Simulation summary

GGA-PBEsol predicts that the (110) surface of Ni₂GeSi (No. 25) (t_film = 11.4 Å) has a workfunction of 4.62 eV.

rev-vdW-DF2 predicts that a sheet of orthorhombic germanium selenide (2L) (remark: doubtful) has a hole effective mass (harmonic mean over directions) of 0.214 m_e.

GGA-PBE gives the (110) surface of InLiO (P4/mmm) (8.3 Å film) (remark: doubtful: it includes the strain energy of another functional's geometry) a surface energy σ of 0.26 J/m2.

HSE06@PBE gives a sheet of SnBeS2 (Cm) (1 layer) a computed E_gap of 2.24 eV.

GGA-PBE gives NbMoCN (P3m1) a lowest zone-centre optic mode frequency (negative when imaginary) of 193.7 cm-1.

PET-MAD-S 1.6 (machine-learned potential) gives the (100) surface of Zr₂SiGe (No. 31) (t_film = 9.6 Å) a surface energy σ of 1.77 J/m2.

HSE predicts that a neutral oxygen-site vacancy (next to 2 Ge and 1 Si) in SnGe₂SiO₈ (No. 35) (24 atoms/cell) has a computed widest gap in the density of states around E_F of 2.485 eV and a computed energy gap between occupied and unoccupied states of 2.485 eV.

GFN1-xTB (tight binding) predicts that SnSi₇C₄Ge₄ (No. 156) has an electronic density of states near the Fermi level (within about 0.4 eV) of 0.084 states/eV per atom, a Hill-averaged shear modulus G_H of 49.96 GPa, a Hill Young's modulus E_H of 130.1 GPa, a C11 of 173.9 GPa, a C12 of 70.09 GPa and a C13 of 68.67 GPa.

GGA-PBEsol predicts that the (010) surface of diaspore (HAlO2) (Pnma) (7.1 Å film) has a valence band maximum below the vacuum level of 6.54 eV.

PET-OMat-S (machine-learned potential) predicts that Co₅Os (No. 155) has a polycrystalline shear wave velocity of 3.113 km/s and a Debye temperature (elastic) of 458.5 K.

MS2 gives a sheet of InGaSe₂ (No. 160) (2L) (remark: doubtful) a valence band maximum below the vacuum level of 5.96 eV.

LDA predicts that a sheet of InGa₃Se₄ (No. 8) (number of layers: 1) (remark: doubtful) has a valence band maximum below the vacuum level of 6.10 eV.